Q: What does a mean-field microkinetic model on r²SCAN+rVV10//rev-vdW-DF2 (worse than guessing on published processes) give for Mo deposition on an Mo(110) substrate by thermal ALD with sequential exposures to MoCl5 and then SiH4 (doses: 10 Pa for 2 s then 100 Pa for 10 s, with 5 s purges) (remark: this model missed its lab check; some by-products' volatility is assumed; self-limited growth)?
A: The net GPC (Mo, 100 °C) is 0.26 atoms/nm², the net GPC (Mo, 200 °C) is 0.48 atoms/nm², the net GPC (Mo, 300 °C) is 0.71 atoms/nm² and the net GPC (Mo, 400 °C) is 0.54 atoms/nm².